A (10-10) slab of hexagonal Ca3Au2AgIn3 [P-62m] (20.5 Å film) was studied in HSE06 (remark: doubtful: it includes the strain energy of another functional's geometry), where its surface energy σ equals 0.86 J/m².

A (010) slab of monoclinic CoPdNi3 [Cm] (7.6 Å film) was studied in HSE06 (remark: doubtful: it includes the strain energy of another functional's geometry), where its surface energy σ equals 1.63 J/m².

A (110) slab of tetragonal LaZrPd2 [P4/mmm] (9.5 Å film) was studied in HSE06 (remark: doubtful: it includes the strain energy of another functional's geometry), where its surface energy σ equals 0.98 J/m².

Within MACE-MPA-0 (machine-learned potential), a (10-10) slab of hexagonal BaAg2Al [P63/mmc] (4.0 Å film) is found to have a surface energy σ of 0.75 J/m².

The (10-10) surface of Mg3Sc3CuGe2 [P-62m] (6.0 Å film) was studied in r²SCAN, where its surface energy σ equals 1.35 J/m².

A (110) slab of tetragonal Sc4Pd5Ag [P4/mmm] (4.7 Å film) was studied in HSE06 (remark: doubtful: it includes the strain energy of another functional's geometry), where its surface energy σ equals 1.18 J/m².

Within optB88-vdW, the (001) surface of Nb2Ru [I4/mmm] (9.6 Å film) (remark: doubtful: it includes the strain energy of another functional's geometry) is found to have a surface energy σ of 3.14 J/m².

Within PBEsol, the (100) surface of TlAsSe3 [P21] (14.3 Å film) is found to have a surface energy σ of 0.27 J/m².

Within r2SCAN+D3(BJ), a (11-20) slab of trigonal ZrPd2O6 [P-31m] (7.6 Å film) is found to have a surface energy σ of 2.03 J/m².

Within HSE06, a (010) slab of orthorhombic CaMgNi2In4 [Amm2] (4.2 Å film) (remark: doubtful: it includes the strain energy of another functional's geometry) is found to have a surface energy σ of 0.94 J/m².

The (101) surface of U3Si [I4/mcm] (9.7 Å film) was studied in PBEsol+SOC (remark: doubtful: it includes the strain energy of another functional's geometry), where its surface energy σ equals 1.97 J/m².

The (0001) surface of Sc4HfAl2 [R-3m] (14.5 Å film) was studied in r2SCAN+SOC, where its surface energy σ equals 1.29 J/m².

Within r²SCAN, the (100) surface of CaZn2Sn2 [I4/mmm] (4.5 Å film) is found to have a surface energy σ of 0.53 J/m².

A (101) slab of tetragonal tricalcium aluminate [I4/mmm] (10.8 Å film) was studied in HISS (remark: doubtful: it includes the strain energy of another functional's geometry), where its surface energy σ equals 1.03 J/m².

Within MS-PBEl, a (110) slab of tetragonal TiW4 [I4/m] (10.0 Å film) (remark: doubtful: it includes the strain energy of another functional's geometry) is found to have a surface energy σ of 3.99 J/m².

Within PET-OMat-S (machine-learned potential), a (110) slab of orthorhombic CoPt3Cu2 [Pmm2] (8.7 Å film) is found to have a surface energy σ of 1.52 J/m².